HSE06 + one-dimensional multiphonon theory gives a Hg atom occupying a Ti lattice site in rutile TiO2 (P42/mnm, no. 136) (net spin moment: 0 μB for charge +2, 1 μB for charge +1) (remark: one charge is never the lowest (negative U); depends on the cell's size; the host also self-traps holes; other routes probably dominate; such values missed their lab check badly, and real capture can be far faster) a hole capture cross-section σp at 300 K via direct multiphonon emission, defect charge q = +1 before capture of 8.3e-17 cm², a hole capture cross-section σp at 150 K via direct multiphonon emission, defect charge q = +1 before capture of 1.2e-16 cm², a hole capture cross-section σp at 450 K via direct multiphonon emission, defect charge q = +1 before capture of 6.3e-17 cm², a Cp (300 K, direct multiphonon capture, defect charge q = +1 before capture) of 6e-10 cm³/s and an Ea(σp) near 300 K, q = +1 before capture of -0.02 eV. r2SCAN on HSE06 geometries gives the C-F pair (C_O–F_O) in o-HfO2 (Pca21, no. 29) (charge 0, spin 1/2, on the O site with 3 Hf at a mean 2.10 Å and the O site with 4 Hf at a mean 2.18 Å, about C1 symmetry, nucleus: Hf with 6 O at 2.04 to 2.29 Å and 1 C at 2.23 Å, 2.23 Å from the atom with the most spin) (remark: this charge is never the stable one; the electron may be partly the host's own) a net unpaired spin inside the atomic Voronoi polyhedron of 0.050 electrons. DFT (r2SCAN) gives the bound He–vacancy pair, with the vacancy on the N site, in HfN (Fm-3m, no. 225) (He coordinated by 3 Hf and 3 N) (remark: not checked against measurements) a binding energy Eb between the vacancy and the He interstitial (zero-point vibrations omitted, positive if binding is favourable) of 0.73 eV and an interstitial He–vacancy binding energy including zero-point energy (positive = attractive) of 0.76 eV. r2SCAN+rVV10 gives the ligand transfer F* + HI → I* + HF, which hands I to a top Si atom (originally bonded to 3 O and 1 F) on amorphous SiO2 with 4.1 F/nm² (1.45 nm² slab cell) (remark: this method missed its lab check on barriers; one patch of a glass that a learned potential made; the surface is metastable, as it has a lower form) an activation energy from the adsorbed state of 1.95 eV, a saddle-point energy relative to the separated reactants of 1.65 eV, a backward barrier from the adsorbed product state of 1.06 eV and an overall activation barrier including product desorption (maximum energy increase from any state to a subsequent one) of 1.95 eV. HSE06 ΔSCF on r2SCAN geometries gives an O atom (neighbours Ga at 1.85 Å (which has 4 O), Ga at 1.86 Å (4 O), Ga at 1.96 Å (5 O); 3.0 Å from the defect) at an O vacancy (charge +2; the missing O was bonded to 3 Ga; nearest metals Ga at 2.2 Å, Ga at 2.6 Å, Ga at 2.6 Å, Ga at 3.1 Å and Ga at 3.2 Å) in amorphous ternary oxide containing indium and gallium in a mole ratio of 1 to 2 (remark: not checked against measurements; a learned potential made the glass; includes a lasting rearrangement of the glass; without the cell's charged background, about 0.2 eV higher per unit of positive charge) an O 1s XPS binding energy shift vs. the mean over O atoms in the defect-free film of 0.71 eV. hybrid DFT (HSE06) gives an N atom (bonded to 3 Ga at 1.92 to 1.93 Å; 2.2 Å from the defect's centre; 6.1 Å into the GaN from the interface at the N face (000-1) of GaN) at a Ga vacancy (charge 0; spin moment 3 μB; 6.1 Å into the GaN from the interface at the Ga face (0001) of GaN) in a stack of Al2O3 on (0001)-oriented GaN (remark: one small model of the interface; the glass has partly ordered) a ground-state intrinsic atomic orbital charge q_IAO of N of -0.61 e. RPBE on r2SCAN geometries gives vacancy-mediated Cr diffusion in AlRu (Pm-3m, no. 221) (substituting for Al, as a complex with a vacant Al site) (remark: in the lowest pair an atom of Ru has filled the Al vacancy and left its own site empty) a Cr magnetic moment in the lowest-energy configuration of 1.33 μB. optB88-vdW//rev-vdW-DF2 predicts that adsorbed CHOH on Mo(110) with preadsorbed CO at 7.1 per nm² (slab cell with a surface area of 1.12 nm²) (remark: the same calculation in rev-vdW-DF2 missed its lab check on clean surfaces; an adsorbed state may be short-lived) has a change in adsorption energy relative to the clean surface (positive = weaker binding) of 0.11 eV. PBE0-D3(BJ)//ωB97X-D3(BJ) predicts that an intermediate of the gas-phase protolysis WH2Cp2 + PH3 → WH(PH2)Cp2 + H2 (singlet state, reacting bonds present: old W–H and new W–P only) (remark: not checked against measurements) has an enthalpy change from the free reactants at 298 K of 158.6 kJ/mol. r2SCAN + one-dimensional multiphonon theory with HSE06 coupling gives the Zn-Cu pair (Zn_Si–Cu_i) in Si (net spin moment: 1 μB for charge 0, 0 μB for charge -1) (remark: from an extrapolated curve; other routes probably dominate; such values missed their lab check badly, and real capture can be far faster) a direct non-radiative multiphonon capture cross-section for electrons at 300 K, defect initially in charge state 0 of 9.4e-24 cm². one-shot HSE06 on r2SCAN+rVV10 orbitals and geometries gives a free-standing (101) film of 6 cation layers cut from tetragonal (P42/nmc) HfO2 (indexed on a 3.6 × 3.6 × 5.2 Å cell, bare, doped with 1 Ba for Hf and 1 O vacancy per 45 Å² cell, dopants in the outermost cation layer) (remark: the same calculation in r2SCAN+rVV10 missed its lab check; the doped film is only metastable; includes the doped film's leaving its phase with the dopants in the middle) a segregation energy of Ba from the film's middle, negative if favorable of -1.729 eV per Ba. HSE06 (relaxed in HSE06) predicts that the V_O+H complex in a-InMgO with In:Mg = 5:1 (remark: a learned potential made the glass; not checked against measurements) has a standard deviation among sites of the energy per H to fill the vacancy from gaseous H2, empty vacancy at q = 0, filled vacancy at q = +1, Fermi level at the conduction band edge of 0.22 eV and a standard deviation among sites of the energy per H to fill the vacancy from gaseous H2, empty vacancy at q = +2, filled vacancy at q = +1, Fermi level at the conduction band edge of 0.46 eV. DFT (r2SCAN) gives an O atom (bonded to 1 In and 3 Zn at 1.96 to 2.11 Å) in amorphous mixed oxide of indium, gallium and zinc in the atomic proportions 5:1:3 (defect-free quenched configuration #6) (remark: such values missed their lab check; a learned potential made the glass) an electric quadrupole coupling constant C_Q of the O-17 nucleus of 2.47 MHz and a quadrupolar asymmetry parameter ηQ of 0.56. PBEsol ΔSCF on r2SCAN geometries gives an O atom (bonded to 2 Hf at 2.08 Å and 2 Mo at 2.27 to 2.41 Å; 2.4 Å from the defect's centre; 1.9 Å into the monoclinic HfO2(010) from the electrode's outer plane) at an O vacancy (4.3 Å into the monoclinic HfO2(010) from the electrode's outer plane) in a stack of monoclinic HfO2(010) between Mo(110) electrodes with 5.6 more O per nm² (remark: atoms' shifts narrowly missed their lab check; one small model of the interface; a lower structure may be missing; the oxide's binding energies are probably too high) an O 1s XPS peak position in binding energy (EF = 0, calibrated to one measured peak) of 531.01 eV. hybrid DFT (HSE06) gives an N dangling bond back-bonded to two Si with F added, near the interface of Si3N4 with the polar faces of Al0.25Ga0.75N (4.6 Å into amorphous Si3N4 from interface 2 (N face, (000-1), of Al0.25Ga0.75N)) (remark: one site in one model; the passivant doesn't stay bonded at the defect; the defect moves or rebonds away from this site; this method missed its lab check) a 14N isotropic hyperfine interaction at the main spin-bearing atom, charge state -1 of 32.1 MHz. hybrid DFT (HSE06) gives B on Si's site next to a vacancy of O in HfSiO4 (I41/amd) (charge +2, spin 1/2, about Cs symmetry, nucleus: B with 3 O at 1.34 to 1.41 Å, part of the defect, 1.41 Å from the atom with the most spin) (remark: in a test radical the isotropic part was over 25% off the all-electron value) a smallest-magnitude principal value of the ¹¹B hyperfine tensor of -17.9 MHz, an intermediate-magnitude principal value of the ¹¹B hyperfine tensor of -29.3 MHz, a boron-11 HFC principal value (largest in magnitude) of -34.0 MHz and a core contribution to A_iso(¹¹B) of 2.23 MHz.